DFT results

HSE06 predicts that a neutral indium-site vacancy (V_In) (site 1 of 2) in monoclinic YScIn2N4 (P2/m) (supercell size: 32 atoms, reference: pure elements) (remark: doubtful: it includes the strain energy of another functional's geometry) has a defect formation enthalpy ΔHf of 6.55 eV.
PBEsol predicts that a neutral iron-site vacancy (V_Fe) in tetragonal FeNi7 (P4/mmm) (32-atom supercell, Fe-rich conditions) has a defect formation enthalpy ΔHf of 2.00 eV.
PET-MAD-S 1.6 (machine-learned potential) gives a neutral boron interstitial (B_i) in tetragonal PdAuIn4 (P4/mmm) (supercell size: 24 atoms, reference: pure elements) a defect formation enthalpy ΔHf of 2.53 eV.
r2SCAN gives a neutral gallium self-interstitial (Ga_i) in rhombohedral In3GaPSb3 (R3m) (supercell size: 32 atoms, reference: pure elements) a defect formation enthalpy ΔHf of 1.74 eV.
PET-MAD-S 1.6 (machine-learned potential) gives a neutral sulfur antisite on the tin site (S_Sn) in orthorhombic Pb3SnSSe3 (Amm2) (supercell size: 32 atoms, reference: pure elements) a defect formation enthalpy ΔHf of 2.02 eV.
r2SCAN predicts that a neutral sulfur antisite on the selenium site (S_Se) (site 3 of 3) in trigonal W3VS5Se3 (P3m1) (supercell size: 36 atoms, reference: pure elements) (remark: doubtful: it includes the strain energy of another functional's geometry) has a defect formation enthalpy ΔHf of -0.60 eV.
r2SCAN predicts that a neutral carbon-site vacancy (V_C) (site 3 of 5) in rhombohedral Ti2Zr2MoC5 (R3m) (supercell size: 40 atoms, reference: pure elements) has a defect formation enthalpy ΔHf of 1.28 eV.
SevenNet-l3i5 (machine-learned potential) predicts that a neutral iridium-site vacancy (V_Ir) in tetragonal MgFeIr2 (P4/mmm) (supercell size: 32 atoms, reference: pure elements) has a defect formation enthalpy ΔHf of 0.62 eV.